Calculated properties

formula	case	theory	remark	result
bixbyite In2O3	Er dopant on an In site, C2-symmetric In site, charge +2, no free-carrier scattering, 1e20 defects/cm³	r²SCAN + T-matrix and Boltzmann transport	this method missed its lab check on dopants that give free carriers; the defect's scattering is probably a little low	⟨τ_ph-def⁻¹⟩ at 0.5 THz (IFC perturbation only) 0.085 ns⁻¹; ⟨τ_ph-def⁻¹⟩ at 1 THz (IFC perturbation only) 1.3 ns⁻¹; ⟨τ_ph-def⁻¹⟩ at 1.5 THz (IFC perturbation only) 7.0 ns⁻¹; ⟨τ_ph-def⁻¹⟩ at 2 THz (IFC perturbation only) 26 ns⁻¹; ⟨τ_ph-def⁻¹⟩ at 3 THz (IFC perturbation only) 73 ns⁻¹; ⟨τ_ph-def⁻¹⟩ at 4 THz (IFC perturbation only) 76 ns⁻¹
SiO2/strained-Si0.5Ge0.5(001) (in-plane lattice constant of Si)	Si atom (bonded to 1 O at 1.66 Å, 1 Ge at 2.32 Å and 2 Si at 2.32 to 2.61 Å; 1.4 Å from the defect's centre; 0.9 Å into the Si0.5Ge0.5 from the interface) at an O vacancy (charge 0; 0.4 Å into the Si0.5Ge0.5 from the interface) in a stack	HSE06 ΔSCF	atoms' shifts narrowly missed their lab check; one small model of the interface; the alloy is an ordered stand-in; the frozen core made Si's shifts 12% too large in test molecules	defect-induced shift in the Si 2p binding energy of the same atom -0.56 eV
unmodified copper (100)	ordered monolayer of the alcohol C8H18O (R-OH → RO* + ½ H2, R = octyl), 4.51 molecules per nm², 2 per cell	r²SCAN+rVV10 on rev-vdW-DF2 geometries	this kind of calculation missed its lab check; such changes were mostly too negative	coating-induced work function change -1.54 eV
amorphous InGaZnO_x (In/Ga/Zn molar ratio 1/3/2)	O atom (bonded to 2 Ga and 1 Zn at 1.85 to 1.94 Å), defect-free, quenched sample 8	r2SCAN	such values missed their lab check; a learned potential made the glass	¹⁷O C_Q 2.83 MHz; quadrupole asymmetry parameter η 0.63